First-principles data

crystal & symmetry & case & method & remark & result \\
\hline
amorphous gallium zinc oxide with an atomic Ga:Zn ratio of 1:1 & - & O atom (bonded to 1 Ga and 2 Zn at 1.85 to 1.94 Å), defect-free, quenched sample 1 & HSE06 on r2SCAN geometries & such values missed their lab check; a learned potential made the glass & electric quadrupole coupling constant C_Q of the O-17 nucleus -4.37 MHz \\
Lu-doped polar orthorhombic Hf$_{0.5}$Zr$_{0.5}$O$_{2}$ (Pca2₁) with Lu on 6.25% of cation sites and charge-compensating vacancies on 1.56% of O sites & - & (001) film at 0% biaxial strain, one quasi-random Hf15Zr15Lu2O63 cell & r2SCAN+rVV10 & not checked against measurements & ⟨ε^S⟩, static relative permittivity 22.5; through-thickness static dielectric constant at fixed strain 24.1; average ion-clamped dielectric constant ε$_{∞}$ 4.83; long-axis (a) static dielectric constant, strain-clamped 19.7; ε$_{22}$(0), electronic plus ionic, at fixed strain 23.8; ε$_{33}$^S (static, polar axis c) 24.1 \\
amorphous 2:2:1 indium-gallium-zinc oxide & - & O atom (bonded to 1 In, 1 Ga and 1 Zn at 1.85 to 2.05 Å), defect-free, quenched sample 6 & r2SCAN with semicore states & such values missed their lab check; a learned potential made the glass & electric quadrupole coupling constant C_Q of the O-17 nucleus 5.22 MHz \\
F-terminated m-ZrO$_{2}$($\bar{1}$11) (18.0 F nm⁻²) & - & reaction Zr* + 4 F* + HBr(g) → Zr vacancy + ZrF3Br(g) + HF(g) at a top Zr atom (originally bonded to already come out onto the surface, 6.4 Å from its site, and has 6 F), in a rebuilt form of the surface, 1.33 nm² cell & rev-vdW-DF2//r2SCAN+rVV10 & r2SCAN+rVV10 missed its lab check on which materials etch; the surface has many rebuilt forms, and lower ones may exist; the surface is metastable, as it has a lower form & overall reaction energy, normalised to the number of atoms removed 2.24 eV \\
gaseous HfCp2(OMe) & - & name: bis(cyclopentadienyl)(methoxo)hafnium & binary-encounter-Bethe (BEB) theory on Hartree-Fock orbitals with an ωB97M-V threshold & not checked against measurements; Hartree-Fock's electronic state may differ from DFT's & total electron impact ionisation cross-section at 8 eV 0.767 Å²; total electron impact ionisation cross-section at 10 eV 1.88 Å²; total electron impact ionisation cross-section at 12 eV 3.72 Å²; total electron impact ionisation cross-section at 15 eV 6.56 Å²; total electron impact ionisation cross-section at 20 eV 12.6 Å²; total electron impact ionisation cross-section at 30 eV 21.6 Å² \\
α-cristobalite SiO$_{2}$(101) surface with 4.9 single silanol groups per nm² & - & band of the antisymmetric C-H stretch of CH3 bonded to C (2 modes per cell) at the reacting site after the step O-H* + Ru(EtCp)(dmpd) → O-Ru(EtCp)* + Hdmpd (dmpd = 2,4-dimethylpentadienyl), 1.6 nm² cell & r2SCAN+rVV10 & not checked against measurements; the product may have lower forms & IR band intensity per simulation cell (electric field along the surface normal) 3.3 km/mol \\
Al(C$_{2}$H$_{5}$)$_{3}$ adsorbed on the Al-terminated (110) surface of γ-TiAl & - & - & detailed balance with unit sticking on optB88-vdW//rev-vdW-DF2 & the same calculation in rev-vdW-DF2 missed its lab check on binding energies; some starts fell apart, so it may be short-lived & lg(k$_{des}$/s⁻¹) at T = 200 °C 7.4; lg(k$_{des}$/s⁻¹) at T = 300 °C 9.4; lg(k$_{des}$/s⁻¹) at T = 400 °C 10.7 \\
TiSi$_{2}$ & No. 70 & S bound to the Ti vacancy, S next to 4 Ti and 6 Si, one Si atom moved from its own site to a site of Ti, including the vacancy's formation, S taken from S2 gas, removed Ti referred to the pure element & r²SCAN & not checked against measurements & energy of solution ΔE$_{sol}$ (ZPE not included) 3.60 eV; ZPE-corrected solution energy 3.62 eV \\
gas-phase reaction Si(CH3)3(N(CH3)2) + Si(OH)(CH3)(OSiH3)2 → Si(CH3)(OSiH3)2(OSi(CH3)3) + HN(CH3)2 & - & second reactant: a molecular model of a silanol beside a methyl; surface modeled: a low-k organosilicate & r2SCAN-D4//ωB97X-D3(BJ) & not checked against measurements & heat of reaction ΔH at 298 K -77.7 kJ mol⁻¹ \\
amorphous In-Ga-Zn oxide (In:Ga:Zn = 1:2:1) & - & O atom (bonded to 3 Ga; 2.73 Å from the defect) at interstitial H (charge -1; as a hydroxyl; nearest metals In at 2.6 Å, Ga at 2.6 Å, In at 2.6 Å, Ga at 2.9 Å and Ga at 3.3 Å) & HSE06 on r2SCAN geometries & such values missed their lab check; a learned potential made the glass; metals trap two of the electrons, and in HSE06 such forms are almost never as stable as charge +1; includes a lasting rearrangement of the glass & electric quadrupole coupling constant C_Q of the O-17 nucleus 6.08 MHz \\
beta-Si$_{3}$N$_{4}$ & No. 176 & vacancy-Mg pair (V$_{N}$–Mg$_{Si}$), charge 0, spin 1/2, on the N site with 3 Si at a mean 1.73 Å, about Cs symmetry, nucleus: Si with 3 N at 1.69 Å, 3.42 Å from the atom with the most spin & r2SCAN on HSE06 geometries & this charge is never the stable one & ∫(ρ↑ − ρ↓) dV over the atom's Voronoi cell 0.245 electrons \\
(10$\bar{1}$4) facet of MgCl$_{2}$ & - & reaction Mg(CO)* + CO(g) → Mg(CO)2* at a top Mg atom (originally bonded to 5 Cl), 1.56 nm² cell & RPBE//r2SCAN+rVV10 & not checked against measurements; a state may be metastable & reaction energy of ligand uptake 0.70 eV \\
SiN adsorbate on NbSi$_{2}$(10$\bar{1}$2), Si-terminated & - & - & rev-vdW-DF2 & - & net adsorbate charge (Bader partitioning of the electron density) -1.22 e; change in work function due to adsorption of one adsorbate per 1.53 nm² -0.08 eV; maximum harmonic vibrational wavenumber of the adsorbate 759 1/cm \\
NiAl & No. 221 & vacancy-mediated migration of Ru, on Ni's site, paired with a vacancy of Ni & r²SCAN & this method missed its lab check & activation energy for diffusion with a frozen-in vacancy concentration 3.54 eV \\
amorphous Al2O3 with 7.2 OH per nm² & - & reaction HfCp2Me2 → Hf(C5H5)2Me* + Me* (HfCp2Me2 = bis(cyclopentadienyl)dimethylhafnium), 1.11 nm² cell, gas at 10 Pa & transition-state theory on rev-vdW-DF2//r2SCAN+rVV10 & this method missed its lab check on sticking probabilities; includes a surface proton's move; one patch of a glass that a learned potential made; other bonds change too; the slab has a lower form; with estimated vibrations & log10(k/s⁻¹) from the adsorbed state at 250 °C 1.9 \\
dissociative attachment of a free electron to SCl$_{3}$ (gas phase, products SCl$_{2}$⁻ and Cl) & - & - & PBE0-D3(BJ)//ωB97X-D3(BJ) & not checked against measurements & thermochemical threshold at 0 K -1.15 eV \\